Computed values

crystal	case	theory	remark	attacked-Ti Bader charge [e]	partial charge (Bader) on the leaving O [e]	Bader charge on the O atom of the molecule [e]	Bader charge on the transferred H atom [e]
TiSi₂O₆ with an amorphous structure	reaction Ti-O + H2O → Ti-OH + H-O of one molecule with one Ti-O bond, at one 1.75 Å bond picked for a low transition state, with the attacked Ti bonded to 4 O, and the leaving O to 2 Ti at an angle of 99° to the bond, at the transition state	r2SCAN+rVV10	a learned potential made the glass; other bonds change too; the attacked bond doesn't fully break	2.25	-1.17	-1.30	0.65
TiO₂ with an amorphous structure	reaction Ti-O + H2O → Ti-OH + H-O of one molecule with one Ti-O bond, at one 1.88 Å bond picked for a low transition state, with the attacked Ti bonded to 5 O, and the leaving O to 3 Ti at angles of 101° and 127° to the bond, at the transition state	r2SCAN+rVV10	a learned potential made the glass; other bonds change too; the attacked bond doesn't fully break	2.31	-1.26	-1.29	0.64